Q: What does GGA-PBEsol give for a (010) slab of SrSiO3 (Pna2_1, #33) (16.9 Å slab)?
A: The E_vac − E_CBM is 1.56 eV.

Q: What does BEEF-vdW give for a (11-20) slab of Cu2FeAlO4 (P-3m1, #164) (7.0 Å slab) (remark: doubtful: the run may have ended in a false, metastable or unconverged electronic or spin state)?
A: The E_vac − E_CBM is 4.79 eV.

Task: estimate the HSE06 hybrid DFT result for a (100) slab of ordered Sn0.8Ge0.2Te (I4, #79) (4.9 Å slab).
Answer: E_vac − E_CBM 3.71 eV

Q: What does TASK give for the (100) surface of RbSrSb (P4/nmm) (8.4 Å film)?
A: The E_vac − E_CBM is 0.75 eV.

Task: estimate the SCAN+rVV10 result for a (100) slab of Pb2SnSe3 (Cmmm, #65) (9.1 Å slab).
Answer: E_vac − E_CBM 3.76 eV

Task: estimate the r2SCAN meta-GGA result for the (10-10) surface of K2AgVCl6 (P-3m1) (11.9 Å film).
Answer: E_vac − E_CBM 4.49 eV

Q: What does HSE06 hybrid DFT give for a (110) slab of chalcopyrite GaAs0.5Sb0.5 (6.3 Å slab)?
A: The E_vac − E_CBM is 4.51 eV.

Q: What does DFT-LDA give for a sheet of At2Br (C2) (4 layers)?
A: The E_vac − E_CBM is 5.52 eV.

Q: What does r2SCAN meta-GGA give for a (11-20) slab of WSiC2 (R3m, #160) (6.2 Å slab)?
A: The E_vac − E_CBM is 4.55 eV.

Task: estimate the vdW-DF2 result for a (101) slab of powellite (CaMoO4) (14.2 Å slab).
Answer: E_vac − E_CBM 2.94 eV

Task: estimate the HSE12s result for a (010) slab of RbBeCl3 (Cmc2_1, #36) (6.9 Å slab).
Answer: E_vac − E_CBM 1.21 eV

Task: estimate the r2SCAN meta-GGA result for a (11-20) slab of ordered CdS0.4Se0.6 (R3m, #160) (4.2 Å slab).
Answer: E_vac − E_CBM 3.71 eV

Task: estimate the GGA-PBEsol result for a substitutional Ta impurity at the Mo site (Ta_{Mo}) in a sheet of MgTeMoO6 (substitution level 1/4) (remark: doubtful).
Answer: E_vac − E_CBM 7.65 eV

Q: What does rev-vdW-DF2 give for an ultrathin sheet of SbSeO (C2, #5) (2-layer stack)?
A: The E_vac − E_CBM is 3.98 eV.

Task: estimate the r2SCAN meta-GGA result for the (001) surface of monoclinic NaSbS2 (C2/c) (14.2 Å film).
Answer: E_vac − E_CBM 3.85 eV

Task: estimate the r2SCAN meta-GGA result for a (010) slab of ordered Mg0.25Zn0.75O (P2_1/m, #11) (7.5 Å slab).
Answer: E_vac − E_CBM 4.21 eV